Simulation summary

monoclinic CoSi (010) surface (space group No. 14), 8.7 Å thin film
functional: OFR2
electronic DOS in a window of about ±0.2 eV centered on the Fermi energy: 0.552 states/eV per atom

InCuRhZr, thin (110)-oriented layer, ~9 Å thick, outermost Cu replaced by Ag
functional: HSE12+SOC
electronic DOS in a window of about ±0.2 eV centered on the Fermi energy: 0.442 states/eV per atom

tetragonal Ir4Ru (100) surface (space group No. 87), 12.1 Å thin film
functional: HSE06
electronic DOS in a window of about ±0.2 eV centered on the Fermi energy: 0.798 states/eV per atom

trigonal Sn2Ti6O (0001) surface (space group No. 164), 14.2 Å thin film
functional: PBEsol
electronic DOS in a window of about ±0.2 eV centered on the Fermi energy: 1.191 states/eV per atom

ZnIr2Sn2 (space group P-3m1), (0001) surface, 11.0 Å film
functional: r2SCAN
electronic DOS in a window of about ±0.2 eV centered on the Fermi energy: 0.368 states/eV per atom

cubic Al12Ni (001) surface (space group No. 204), 3.7 Å thin film
functional: MGGAC
electronic DOS in a window of about ±0.2 eV centered on the Fermi energy: 0.332 states/eV per atom

SrPtAl2 (space group R-3m)
functional: LDA
electronic DOS in a window of about ±0.2 eV centered on the Fermi energy: 0.713 states/eV per atom
⟨vF⟩: 4.132 10⁵ m/s

orthorhombic ZnCu5Sc6 (010) surface (space group No. 65), 20.5 Å thin film
functional: SG4
electronic DOS in a window of about ±0.2 eV centered on the Fermi energy: 0.765 states/eV per atom

hexagonal V2ScB6 (10-10) surface (space group No. 191), 9.1 Å thin film
functional: MVS
electronic DOS in a window of about ±0.2 eV centered on the Fermi energy: 0.318 states/eV per atom

orthorhombic PtIr5 (010) surface (space group No. 65), 11.6 Å thin film
functional: vdW-DF-cx
remark: doubtful
electronic DOS in a window of about ±0.2 eV centered on the Fermi energy: 1.262 states/eV per atom

ZnInGa (space group C2/m), (001) surface, 11.9 Å film
functional: HSE06
remark: doubtful
electronic DOS in a window of about ±0.2 eV centered on the Fermi energy: 0.319 states/eV per atom

WMoSi2 (space group P4mm), (110) surface, 11.2 Å film
functional: optB86b-vdW
electronic DOS in a window of about ±0.2 eV centered on the Fermi energy: 0.514 states/eV per atom

SrCuGe (space group P63/mmc), (11-20) surface, 8.3 Å film
functional: r2SCAN+SOC
electronic DOS in a window of about ±0.2 eV centered on the Fermi energy: 0.871 states/eV per atom

AgInBi (space group F-43m), (110) surface, 7.2 Å film
functional: PBEsol
remark: doubtful
electronic DOS in a window of about ±0.2 eV centered on the Fermi energy: 0.509 states/eV per atom

rhombohedral Sn4AuPd2 (10-11) surface (space group No. 166), 11.2 Å thin film
functional: r2SCAN
electronic DOS in a window of about ±0.2 eV centered on the Fermi energy: 0.304 states/eV per atom

orthorhombic GaRh2La2 (110) surface (space group No. 64), 10.1 Å thin film
functional: r2SCAN
electronic DOS in a window of about ±0.2 eV centered on the Fermi energy: 0.857 states/eV per atom